Computed values

At the HSE06 level, (OH)_Se in free-standing monolayer 2H-MoSe2 (remark: a lower bound, as the guest's own compounds aren't counted; not checked against measurements) shows a formation energy when neutral (Mo-rich, with O from O2 gas and H from H2 gas) of -1.48 eV and a formation energy when neutral (Se-rich, with O from O2 gas and H from H2 gas) of -0.32 eV. At the rev-vdW-DF2 level, O on an outer site of N in free-standing monolayer WSi2N4 (remark: not checked against measurements) shows a formation energy when neutral (from O2 gas and N2 gas) of 0.56 eV. At the r²SCAN+rVV10 level, W_N defect in a freestanding h-BN monolayer (remark: depends on the cell's size; a lower bound, as the guest's own compounds aren't counted; not checked against measurements) shows a formation energy when neutral (B-rich, with W from bcc W) of 8.93 eV and a formation energy when neutral (N-rich, with W from bcc W) of 11.61 eV. At the rev-vdW-DF2 level, Bi-for-Ga substitution in a freestanding monolayer of GaSe (remark: not checked against measurements) shows a formation energy when neutral (from solid Bi and solid Ga) of 1.92 eV. At the rev-vdW-DF2 level, Ti_Hf defect in a free-standing 1T-HfSe2 monolayer (remark: a lower bound, as the guest's own compounds aren't counted; not checked against measurements) shows a formation energy when neutral (Hf-rich, with Ti from hcp Ti) of 0.75 eV and a formation energy when neutral (Se-rich, with Ti from hcp Ti) of -3.08 eV. At the r²SCAN+rVV10 level, Ru on S's site in free-standing monolayer 2H-MoS2 (remark: not checked against measurements) shows a formation energy when neutral (from hcp Ru and α-S) of 4.77 eV. At the rev-vdW-DF2 level, Pd_S defect in a free-standing 1T-SnS2 monolayer (remark: not checked against measurements) shows a formation energy when neutral (from fcc Pd and α-S) of 1.61 eV. At the HSE06 level, Mn on W's site beside an adatom of H in free-standing monolayer 2H-WSe2 (remark: the same atoms are lower as another defect; a hybrid suits the metal reservoir poorly; not checked against measurements) shows a formation energy when neutral (from α-Mn, H2 gas and bcc W) of 2.39 eV. According to HSE06, interstitial vanadium inside the layer in free-standing monolayer 2H-MoTe2 (remark: a hybrid suits the metal reservoir poorly; not checked against measurements) has a formation energy when neutral (from bcc V) of 0.40 eV. According to HSE06, Ag adatom on free-standing monolayer black phosphorus (remark: not checked against measurements) has a formation energy when neutral (from fcc Ag) of 1.52 eV. According to r²SCAN+rVV10, vanadium on W's site in free-standing monolayer WSSe (Janus 2H) (remark: not checked against measurements) has a formation energy when neutral (from bcc V and bcc W) of -0.18 eV. According to rev-vdW-DF2, adsorbed Ti atom (Ti_ad) on free-standing monolayer 1T-ZrS2 (remark: not checked against measurements) has a formation energy when neutral (from hcp Ti) of 0.12 eV. According to r²SCAN+rVV10, O_ads on the S surface of free-standing monolayer 2H-MoSSe (Janus) (remark: not checked against measurements) has a formation energy when neutral (from O2 gas) of -0.57 eV. According to r²SCAN+rVV10, Sb_S in free-standing monolayer 2H-WS2 (remark: a lower bound, as the guest's own compounds aren't counted; not checked against measurements) has a formation energy when neutral (W-rich, with Sb from solid Sb) of 1.62 eV and a formation energy when neutral (S-rich, with Sb from solid Sb) of 2.89 eV. According to r²SCAN+rVV10, adsorbed F atom (F_ad) on free-standing monolayer 1T-PtSe2 (remark: not checked against measurements) has a formation energy when neutral (from F2 gas) of -1.22 eV. At the rev-vdW-DF2 level, C-for-Cl substitution in a freestanding monolayer of BiOCl (remark: the same atoms are lower as another defect; not checked against measurements) shows a formation energy when neutral (from graphite and Cl2 gas) of 8.04 eV.